Computed values

Within transition-state theory on ωB97M-V//r²SCAN+rVV10, the reaction N-H* + Si(nPr)(OMe)3 → N-Si(nPr)(OMe)2* + MeOH (Si(nPr)(OMe)3 = trimethoxy(propyl)silane) on AlN(0001) with 3/4 ML NH2 and 1/4 ML NH3 on the top-layer Al atoms (lateral cell area 1.00 nm², under 10 Pa of gas) (remark: r2SCAN+rVV10 missed its lab check on sticking probabilities; a higher saddle may lie on the way; an unconfirmed saddle; from a constrained structure, not a true saddle; the polar slab has an unscreened field) is found to have an Arrhenius activation energy referenced to the adsorbed state at 250 °C of 2.10 eV, a log10(k/s⁻¹) from the adsorbed state at 250 °C of -11.3, a log10 of the rate constant of the reverse reaction in s⁻¹ at 250 °C of 1.1 and a log10 of the reactive sticking probability at 250 °C of -21.8.

The reaction Hf(NMe2)4 → C8H23HfN4* + H* (by C-H scission; Hf(NMe2)4 = tetrakis(dimethylamido)hafnium) at a full inhibitor layer of aniline (bound by aniline → C6H6N* + ½ H2; 3.9 per nm²), less one molecule per cell, on bare Cu(100) surface (lateral cell area 1.01 nm², under 10 Pa of gas) was studied in transition-state theory on rev-vdW-DF2//r²SCAN+rVV10 (remark: not checked against measurements; from a constrained structure, not a true saddle; the inhibitors move aside, over an unknown barrier; with estimated vibrations), where its Arrhenius activation energy referenced to the adsorbed state at 250 °C equals 1.30 eV, its log10(k/s⁻¹) from the adsorbed state at 250 °C equals -2.6 and its log10 of the reactive sticking probability at 250 °C equals -13.8.

The reaction MoOCl4 → MoOCl3* + Cl* on amorphous HfO2 with 6.7 OH per nm² (1.19 nm² cell, gas at 10 Pa) was studied in transition-state theory on rev-vdW-DF2//r²SCAN+rVV10 (remark: this method missed its lab check on sticking probabilities; a lower path may exist; a proton moves first, over the path's highest saddle; includes a rearrangement of the surface; one patch of a glass that a learned potential made; other bonds change too), where its Arrhenius activation energy referenced to the adsorbed state at 250 °C equals 0.35 eV and its log10(k/s⁻¹) from the adsorbed state at 250 °C equals 8.7.

Within transition-state theory on ωB97M-V//r²SCAN+rVV10, the reaction C3H9Si* + HNMe2 → C5H15NSi + H* (HNMe2 = dimethylamine) at a full inhibitor layer of (dimethylamino)trimethylsilane (bound by SiMe3(NMe2) + H* → SiC3H9* + C2H7N; 0.7 per nm²) on methylated amorphous SiO2 (a model of SiOCH), with 2.8 Si-CH3 and 1.4 OH per nm² (1.45 nm² cell, gas at 10 Pa) (remark: r2SCAN+rVV10 missed its lab check on layers' densities and losses; a higher saddle may lie on the way; one patch of a glass that a learned potential made; the slab may have a lower form) is found to have an Arrhenius activation energy referenced to the adsorbed state at 250 °C of 1.10 eV, a log10(k/s⁻¹) from the adsorbed state at 250 °C of -0.3, a log10 of the rate constant of the reverse reaction in s⁻¹ at 250 °C of 7.3 and a log10 of the reactive sticking probability at 250 °C of -13.2.

Within transition-state theory on optB88-vdW//r²SCAN+rVV10, the reaction [C3H4F3S]* + Ru(EtCp)2 → EtCp* + [C3H4F3S]Ru(EtCp) (Ru(EtCp)2 = bis(ethylcyclopentadienyl)ruthenium) at a full inhibitor layer of CF3C2H4SH (bound by CF3C2H4SH → C3H4SF3* + ½ H2; 5.6 per nm²), less one molecule per cell, on pristine TiN(100) (lateral cell area 1.78 nm², under 10 Pa of gas) (remark: not checked against measurements; from a constrained structure, not a true saddle; with estimated vibrations) is found to have an Arrhenius activation energy referenced to the adsorbed state at 250 °C of 6.24 eV, a log10(k/s⁻¹) from the adsorbed state at 250 °C of -46.6 and a log10 of the reactive sticking probability at 250 °C of -56.8.

Within transition-state theory on rev-vdW-DF2//r²SCAN+rVV10, the reaction Ru(tmm)(CO)3 → C7H5O3Ru* + H* (by C-H scission; Ru(tmm)(CO)3 = tricarbonyl(trimethylenemethane)ruthenium) at a full inhibitor layer of pinacolborane (bound by HBpin → BC6H12O2* + ½ H2; 2.5 per nm²) on bare Ru(0001) surface (lateral cell area 1.57 nm², under 10 Pa of gas) (remark: not checked against measurements; from a constrained structure, not a true saddle; the inhibitors move aside, over an unknown barrier; the top may be a constrained point on the way into the layer; with estimated vibrations) is found to have an Arrhenius activation energy referenced to the adsorbed state at 250 °C of 1.98 eV, a log10(k/s⁻¹) from the adsorbed state at 250 °C of -7.0, a log10 of the rate constant of the reverse reaction in s⁻¹ at 250 °C of 1.5 and a log10 of the reactive sticking probability at 250 °C of -22.2.

The reaction HfCp(OMe)3 → C8H13HfO3* + H* (by C-H scission; HfCp(OMe)3 = (cyclopentadienyl)trimethoxohafnium) at a full inhibitor layer of butanethiol (bound by BuSH → C4H9S* + ½ H2; 6.1 per nm²), less one molecule per cell, on bare W(110) surface (lateral cell area 1.48 nm², under 10 Pa of gas) was studied in transition-state theory on rev-vdW-DF2//r²SCAN+rVV10 (remark: not checked against measurements; an unconfirmed saddle; the inhibitors move aside, over an unknown barrier; the reference layer relaxed to a lower form; with estimated vibrations), where its Arrhenius activation energy referenced to the adsorbed state at 250 °C equals 1.99 eV, its log10(k/s⁻¹) from the adsorbed state at 250 °C equals -12.1, its log10 of the rate constant of the reverse reaction in s⁻¹ at 250 °C equals 5.5 and its log10 of the reactive sticking probability at 250 °C equals -25.4.

Within transition-state theory on HSE06-D3(BJ)//r²SCAN+rVV10, the reaction Ru(PhEt)* + H2 → Ru(PhEt)(H2) (which leaves the surface, with the co-reactant's H-H bond parted) on amorphous Si3N4 with 4.3 NH2 and 4.3 NH per nm², carrying the product of Ru(PhEt)(Et-chd) → Ru(PhEt)* + Et-chd (lateral cell area 1.16 nm², under 10 Pa of gas) (remark: not checked against measurements; a higher saddle may lie on the way; a lower path may exist; a spin crossing wasn't calculated; an upper limit; includes a rearrangement of the surface; its edge-sharing tetrahedra may be unusually reactive; its electronic state is in doubt; one patch of a glass that a learned potential made; the precursor's own reaction is doubtful; the reference surface relaxed to a lower form; the slab has a lower form; the surface rearranged as it relaxed) is found to have an Arrhenius activation energy referenced to the adsorbed state at 250 °C of 0.54 eV and a log10(k/s⁻¹) from the adsorbed state at 250 °C of 5.5.

The reaction O-H* + Ru(tmm)(CO)3 → O-Ru(CO)3(tmm·H)* (Ru(tmm)(CO)3 = tricarbonyl(trimethylenemethane)ruthenium) at a full inhibitor layer of pyridine (bound by pyridine → C5H4N* + H*; 2.0 per nm²) on model native oxide of Mo: a-MoO3, 4.1 OH nm⁻² (lateral cell area 1.46 nm², under 10 Pa of gas) was studied in transition-state theory on r²SCAN+rVV10 (remark: not checked against measurements; a structure isn't fully relaxed; from a constrained structure, not a true saddle; one patch of a glass that a learned potential made; with estimated vibrations), where its Arrhenius activation energy referenced to the adsorbed state at 250 °C equals 0.95 eV, its log10 of the pre-exponential factor for the reaction from the adsorbed state in s⁻¹ at 250 °C equals 13.2, its log10(k/s⁻¹) from the adsorbed state at 250 °C equals 4.0 and its log10(r_fwd / s⁻¹) per site at 250 °C, reverse reaction neglected equals -1.9.

The reaction RuEt(CO)2* + H2 → RuH(CO)2* + C2H6 on hydroxylated monoclinic ZrO2(-111), with 4.5 bridging OH per nm², carrying the product of O-H* + RuCpEt(CO)2 → O-RuEt(CO)2* + CpH (1.33 nm² cell, gas at 10 Pa) was studied in transition-state theory on ωB97M-V//r²SCAN+rVV10 (remark: not checked against measurements; a higher saddle may lie on the way; the reference surface relaxed to a lower form), where its Arrhenius activation energy referenced to the adsorbed state at 250 °C equals 0.53 eV, its log10(k/s⁻¹) from the adsorbed state at 250 °C equals 4.5, its log10 of the rate constant of the reverse reaction in s⁻¹ at 250 °C equals -1.2 and its log10 of the reactive sticking probability at 250 °C equals -8.0.

Within transition-state theory on r²SCAN+rVV10, the reaction [C6H5N]H* + MoO2(acac)2 → [C6H5N]MoO2(acac)* + Hacac (MoO2(acac)2 = bis(acetylacetonato)dioxomolybdenum) at a full inhibitor layer of aniline (bound by aniline + OH* → C6H6N* + H2O; 4.5 per nm²) on a-Al2O3 with an OH site density of 7.2 sites/nm² (lateral cell area 1.11 nm², under 10 Pa of gas) (remark: not checked against measurements; crowded by its periodic images; from a constrained structure, not a true saddle; one patch of a glass that a learned potential made; the slab has a lower form; with estimated vibrations) is found to have an Arrhenius activation energy referenced to the adsorbed state at 250 °C of 4.66 eV, a log10 of the pre-exponential factor for the reaction from the adsorbed state in s⁻¹ at 250 °C of 10.2 and a log10(k/s⁻¹) from the adsorbed state at 250 °C of -34.7.

Within transition-state theory on rev-vdW-DF2//r²SCAN+rVV10, the reaction Hf(OiPr)4 → C12H27HfO4* + H* (by C-H scission; Hf(OiPr)4 = tetraisopropoxohafnium) on bare Pt(111) (1.67 nm² cell, gas at 10 Pa) (remark: this method missed its lab check on sticking probabilities; its electronic state is in doubt) is found to have an Arrhenius activation energy referenced to the adsorbed state at 250 °C of 0.26 eV, a log10(k/s⁻¹) from the adsorbed state at 250 °C of 11.5, a log10 of the rate constant of the reverse reaction in s⁻¹ at 250 °C of 6.8 and a log10 of the reactive sticking probability at 250 °C of 0.0.